Computed values

Compound & Symmetry & System & Theory & Remark & Result & experimental value \\
\hline
TaMoN & I-4m2 & - & PET-OMAD-S (machine-learned potential) & - & formation energy -0.76 eV atom⁻¹ & - \\
NiCoB$_2$ & P2$_1$/m & - & DFT-PBEsol & - & volume 7.7 Å³/atom & - \\
HfGe$_5$N$_8$ & I$\bar{4}$ & - & DFT-PBE & doubtful & m$_h$* (harmonic average over directions) 1.002 m_0 & - \\
TaP & I4$_1$md & uniaxial strain ε = -1.5% along [100] & PET-OMAD-S (machine-learned potential) & - & strain energy per atom 2.546 meV/atom; uniaxial stress σ (positive in tension) -3.533 GPa & - \\
ordered InSe$_{0.5}$S$_{0.5}$ & - & free-standing 2D crystal & DFT-PBE & doubtful & ionization potential (IP) 6.39 eV & - \\
YScAuGa & F-43m & - & WC & - & N(E) within ~0.4 eV of E$_F$ 0.780 states/eV per atom & - \\
VReS2Te2 & P-6m2 & on the lattice of NbReS2Te2 & rev-vdW-DF2 & - & total magnetic moment per atom 0.15 μB per atom & - \\
ordered PtGe$_{0.375}$Si$_{0.625}$ & Pm & - & DFT-PBE & doubtful: it includes the strain energy of another functional's geometry & formation energy -0.52 eV atom⁻¹ & - \\
theophrastite (H$_2$NiO$_2$) & - & +0.75% equibiaxial strain in (0001) & rev-vdW-DF2 & - & perpendicular strain ε$_⊥$ along the (0001) normal -0.627 % & - \\
Mg3Pb & P63/mmc & - & DFT-PBEsol & - & volume 23.3 Å³/atom & - \\
Sn2HfTiO6 & Fm-3m & on the lattice of Pb2HfTiO6 & DFT (LDA) & - & calculated bandgap energy 1.74 eV & - \\
MgCuO2 & P-6m2, No. 187 & - & DFT-PBEsol & - & formation energy -1.60 eV atom⁻¹ & - \\
SnGeSiO6 & P2 & - & optB88-vdW & - & calculated bandgap energy 2.93 eV & - \\
MnFeCo$_2$ & P2/m & - & DFT-PBE & - & volume 11.6 Å³/atom & - \\
InGa$_3$Al$_2$P$_6$ & Cm & - & PET-MAD-S 1.6 (machine-learned potential) & - & elastic Debye temperature θ$_D$ 417.9 K & - \\
cubic SrZrO$_3$ & - & - & DFT-PBE & - & ρ 5.173 g cm⁻³; average nearest-neighbor distance 2.261 angstrom; unit cell dimension a 4.176 angstrom; average Sr-site bond length (12 nearest neighbors) 2.953 angstrom & density 5.48 g/cm³ (cubic, theoretical density), a = 4.154 Å (cubic perovskite) \\
ZrWMo$_2$N$_4$ & P$\bar{3}$m1 & biaxially strained by +2.4% in the (0001) plane, cell otherwise fixed & DFT-PBE & - & average nearest-neighbor distance 2.215 angstrom; shortest Mo–X distance (X in the first shell) 2.193 angstrom; maximum first-shell bond length around molybdenum 2.262 angstrom & - \\
PbSiGe$_2$ & P3m1 & - & DFT (r2SCAN) & - & density of states at the Fermi level 0.183 states/eV per atom; mean Fermi speed 4.098 10⁵ m/s & - \\
ReSTe & P$\bar{6}$m2 & P = 6 GPa & DFT (LDA) & - & N(E) within ~0.2 eV of E$_F$ 0.805 states/eV per atom & - \\
α-Ta & - & - & optB86b-vdW & - & elastic tensor component C$_{44}$ 78.65 GPa & C44 82.5 GPa (single crystal, 293 K, adiabatic) \\
ordered Hg$_{0.75}$Zn$_{0.25}$Se$_{0.5}$Te$_{0.25}$S$_{0.25}$ & Pm & -1% equibiaxial strain in (001) & DFT-PBEsol & - & volume 27.4 Å³/atom & - \\
RuTiAl$_2$ & Fm$\bar{3}$m & at the lattice parameters of RuNiAl$_2$ & DFT-PBEsol & - & average nearest-neighbor distance 2.529 angstrom; average Ti-site bond length (8 nearest neighbors) 2.529 angstrom & - \\
ordered GaP$_{0.2}$Sb$_{0.8}$ & P4/mmm & P = 1.5 GPa & DFT (r2SCAN) & doubtful & N(E) within ~0.2 eV of E$_F$ 0.435 states/eV per atom & - \\
AsF$_5$ & I4/m & - & GW (G₀W₀@PBE) & - & calculated bandgap energy 7.72 eV & - \\
CdCl$_2$ & R$\bar{3}$m & +1% equibiaxial strain in (0001) & PBE+D3(BJ) & - & unit cell dimension a 3.896 angstrom; length of lattice vector c 17.29 angstrom; ρ 4.018 g cm⁻³; average nearest-neighbor distance 2.662 angstrom; shortest Cl–X distance (X in the first shell) 2.662 angstrom; maximum first-shell bond length around chlorine 2.662 angstrom & unstrained CdCl2 (CdCl2 type, R-3m): a = 3.85, c = 17.46 Å; unstrained CdCl2 (hexagonal, R-3m): density 4.05 g/cm³ \\
In3GaTe2Se2 & P3m1 & -0.8% biaxial strain in the (0001) plane & PBE+D3(BJ) & - & strain energy per atom 0.993 meV/atom; average in-plane normal stress (+ tensile, − compressive) -0.597 GPa & - \\
Ga$_7$P$_6$As & Imm2 & uniaxial strain ε = -1% along [100] & DFT-PBE & - & volume 21.1 Å³/atom & - \\
PbC3 & P-4m2 & - & DFT-PBE & - & lowest optical phonon frequency at Γ (imaginary shown as negative) -26.66 cm^-1 & - \\
ZrPtS$_2$Se$_2$ & Pm & - & optB86b-vdW & doubtful & conduction-band effective mass 0.54 m_0 & - \\
MgZn$_2$O$_3$ & Imm2 & P = 15 GPa & mBJ & - & m$_h$* (harmonic average over directions) 1.259 m_0 & - \\
NaSbF6 & Fm-3m & - & rev-vdW-DF2 & - & conduction-band effective mass 0.91 m_0 & - \\
MgHfHg$_6$ & P$\bar{6}$m2 & - & DFT (r2SCAN) & - & N(E) within ~0.2 eV of E$_F$ 0.453 states/eV per atom & - \\